Simulation summary

* CuKTe in P6_3/mmc, gap: HSE06, wavelength: 589, thickness: 500: r2SCAN with spin-orbit coupling, by independent particles and with the shift to HSE06's gap, at long wavelengths static refractive index (independent-particle approximation with spin-orbit coupling) 2.48, Δn(ω→0) (IPA+SOC) 0.551
* SnZn8Cd7Te12Se4 in P1, gap: HSE06, wavelength: 589, thickness: 500: r2SCAN with spin-orbit coupling, by independent particles and with the shift to HSE06's gap, at long wavelengths static refractive index (independent-particle approximation with spin-orbit coupling) 2.76, Δn(ω→0) (IPA+SOC) 0.068
* Cd2Zn2TeSe3 in C2, gap: G0W0, wavelength: 589, thickness: 500: r2SCAN with spin-orbit coupling, by independent particles and with the shift to G0W0's gap, at long wavelengths static refractive index (independent-particle approximation with spin-orbit coupling) 2.51, Δn(ω→0) (IPA+SOC) 0.025